Formula & Symmetry & Case & Theory & Remark & log10 of the oxygen solubility (atoms per host atom) at 100 °C & log10 of the oxygen solubility (atoms per host atom) at 400 °C & log10 of the oxygen solubility (atoms per host atom) at 800 °C \\
\hline
orthorhombic NiSi (nickel monosilicide) & Pnma & O at an interstitial site ($\mathrm{O_{i}}$), in equilibrium with H$_2$O and H$_2$ at 1 bar each, compound phases excluded & r²SCAN+rVV10 on rescaled r²SCAN geometries & not checked against measurements & -32.6 & -19.0 & -12.5 \\